Simulation summary

r2SCAN gives Mg5Zr2Rh3 in P4/mmm a formation energy of -0.5 eV per atom.
HSE06 gives PbTi2O6 in P-31m a calculated band gap E_g of 2.5 eV.
the study of doping limits (r2SCAN, against HSE06's band edges) predicts that Zn3ScN3 in P6_3/mmc has a VBM-referenced Fermi energy at the hole-doping limit of 0.43 eV, an n-type doping limit below the CBM of 0.41 eV and a max(n-type doping limit below CBM, p-type doping limit above VBM) of 0.43 eV.
r2SCAN+rVV10 predicts that a (112) slab of RbSiF5 in Cm has a surface energy of 0.1 J/m^2.
r2SCAN predicts that AgNiF3 in Cmcm has a magnetic moment of 0.0 μ_B/atom.
r2SCAN gives Rb2Mg3Mo6O16 in P-3m1 a bulk modulus B_0 of 114 GPa.
r2SCAN gives Nb2TlC in R-3m a bulk modulus B_0 of 153 GPa.
HSEsol predicts that Li3Ca2PN4 in C2/m has a magnetic moment of 0.0 μ_B/atom.
r2SCAN+U+rVV10 predicts that CuMgTeSe3O10 in P-1 has a formation energy of -1.2 eV per atom.
r2SCAN gives a (11-1) slab of TlSbO4 in P2_1/c an ionization energy of 7.3 eV.
r2SCAN+rVV10 predicts that a (100) slab of BiHf5Si5BO24 in Imm2 has a surface energy of 1.3 J/m^2.
r2SCAN gives a (201) slab of Hf5ZrN5 in C2/m a work function Φ of 2.7 eV.